{"compound": "ilmenite-type MgGeO3", "space_group": "R-3", "system": "Er substituting for Mg, 1 in 8", "method": "MACE-MPA-0 (machine-learned potential)", "substitution energy [eV]": -1.25}
{"compound": "wurtzite CdS", "space_group": "P63mc", "system": "Ca substituting for Cd, 1 in 18", "method": "DFT-HSE06", "substitution energy [eV]": -2.44}
{"compound": "Cd3Zn2SeTe4", "space_group": "F222", "system": "P substituting for Te (next to 2 Cd and 2 Zn), 1 in 12", "method": "r2SCAN+SOC", "remark": "doubtful: it includes the strain energy of another functional's geometry", "substitution energy [eV]": 1.41}
{"compound": "double perovskite Sr2AlTaO6", "system": "In incorporated on the Al sublattice (In_Al), site fraction 1/4", "method": "PET-OMat-S (machine-learned potential)", "substitution energy [eV]": 4.73}
{"compound": "B2 CoFe", "system": "vanadium incorporated on the Co sublattice, site fraction 1/16", "method": "DFT-PBEsol", "remark": "doubtful", "substitution energy [eV]": -0.04}
{"compound": "hexagonal SrNi2Al9", "space_group": "P6/mmm, #191", "system": "Pd incorporated on the Ni sublattice (Pd_Ni), site fraction 1/12", "method": "r2SCAN+rVV10", "substitution energy [eV]": 0.06}
{"compound": "CaTeO4", "space_group": "Pbcn", "system": "N substituting for O (next to 2 Te), 1 in 32", "method": "DFT-r2SCAN", "substitution energy [eV]": 4.57}
{"compound": "rhombohedral Zr2TiVN4", "space_group": "R3m, #160", "system": "Ni incorporated on the vanadium sublattice (Ni_V), site fraction 1/4", "method": "DFT-PBEsol", "remark": "doubtful: the cells may differ in a second way, such as a distortion that only some of them made, so their differences needn't come from the stated change", "substitution energy [eV]": 3.04}
{"compound": "monoclinic Sn2InSbSe5", "space_group": "P2_1, #4", "system": "Tl incorporated on the Sn sublattice (Tl_Sn) (2-fold site), site fraction 1/8", "method": "DFT-HSE06", "remark": "doubtful: it includes the strain energy of another functional's geometry", "substitution energy [eV]": 0.24}
{"compound": "tetragonal SrCuIn3", "space_group": "I4mm, #107", "system": "La incorporated on the Sr sublattice (La_Sr), site fraction 1/5", "method": "DFT-HSE06", "substitution energy [eV]": -0.61}
{"compound": "tetragonal Pt3Al", "space_group": "P4/mbm, #127", "system": "Ru incorporated on the Pt sublattice (Ru_Pt) (site 1 of 3), site fraction 1/24", "method": "DFT-HSE06", "substitution energy [eV]": 1.19}
{"compound": "ScZrRh2", "space_group": "Fm-3m", "system": "Nb substituting for Zr, 1 in 8", "method": "DFT-r2SCAN", "substitution energy [eV]": 1.39}
{"compound": "Cu3PS4", "space_group": "Pmn21", "system": "Hg substituting for Cu (site 1 of 2), 1 in 12", "method": "r2SCAN+rVV10", "substitution energy [eV]": 1.96}
{"compound": "tetragonal In7AlAs8", "space_group": "I-4m2, #119", "system": "Cd incorporated on the In sublattice (Cd_In) (site 2 of 2), site fraction 1/14", "method": "DFT-PBEsol", "remark": "doubtful", "substitution energy [eV]": 0.79}
{"compound": "Mo2GaC MAX phase", "space_group": "P63/mmc", "system": "Co substituting for Ga, 1 in 8", "method": "DFT-PBEsol", "substitution energy [eV]": 1.52}
{"compound": "tetragonal Sc5PtAu4", "space_group": "P4/mmm, #123", "system": "Ti incorporated on the Sc sublattice (Ti_Sc) (site 2 of 3), site fraction 1/20", "method": "SG4", "remark": "doubtful: it includes the strain energy of another functional's geometry", "substitution energy [eV]": 1.00}
{"compound": "hexagonal Nb3GaC2", "space_group": "P6_3/mmc, #194", "system": "Hf incorporated on the Nb sublattice (Hf_Nb) (3-fold site), site fraction 1/24", "method": "DFT (LDA)", "remark": "doubtful: it includes the strain energy of another functional's geometry", "substitution energy [eV]": -0.59}
{"compound": "A15 Ti3Ir", "space_group": "Pm-3n, #223", "system": "Sb incorporated on the Ti sublattice (Sb_Ti), site fraction 1/24", "method": "r2SCAN+SOC", "substitution energy [eV]": -0.10}
{"compound": "Ca2ScBiO6", "space_group": "P21/c", "system": "Sb substituting for Bi, 1 in 4", "method": "optB86b-vdW", "remark": "doubtful: it includes the strain energy of another functional's geometry", "substitution energy [eV]": -2.50}
{"compound": "orthorhombic Mg2CdS2Se", "space_group": "Cmc2_1, #36", "system": "Be incorporated on the Mg sublattice (Be_Mg), site fraction 1/12", "method": "SevenNet-l3i5 (machine-learned potential)", "substitution energy [eV]": 1.10}
{"compound": "Pt2Si", "space_group": "P31m", "system": "Au substituting for Pt (11-fold site), 1 in 18", "method": "DFT-PBEsol", "substitution energy [eV]": 0.55}
{"compound": "monoclinic BaAg2SiSe2Te2", "space_group": "C2, #5", "system": "As incorporated on the Se sublattice (As_Se), site fraction 1/8", "method": "DFT-r2SCAN", "substitution energy [eV]": 1.46}
{"compound": "trigonal CoSi4", "space_group": "P3_121, #152", "system": "Ge incorporated on the Si sublattice (Ge_Si) (site 2 of 3), site fraction 1/24", "method": "DFT (LDA)", "remark": "doubtful: it includes the strain energy of another functional's geometry", "substitution energy [eV]": 0.28}
{"compound": "YHOS", "space_group": "P21/m", "system": "Mg substituting for Y, 1 in 8", "method": "r2SCAN+D3(BJ)", "remark": "doubtful: it includes the strain energy of another functional's geometry", "substitution energy [eV]": 4.67}